Computed values

Formula  Symmetry  System  Method  Result
monoclinic BiSr$_2$SbO$_4$BrCl  Pm  at 8 GPa  WC  computed smallest direct gap 3.329 eV
monoclinic ReMo$_2$SSe$_5$  Cm  -  r2SCAN+D3(BJ)  volume 20 Å³ per atom
delta-gallium monoselenide  P6$_3$mc  +2.4% shear strain between [11-20] and [0001]  HSE06+D3  mean distance to the nearest neighbour 2.453 Å; shortest distance from Se to its first shell of neighbours 2.457 Å; longest distance from Se to its first shell of neighbours 2.459 Å
tetragonal AlCo$_2$Ta$_2$P  I$\bar{4}$2d  -  r2SCAN meta-GGA  energy of formation -0.5 eV per atom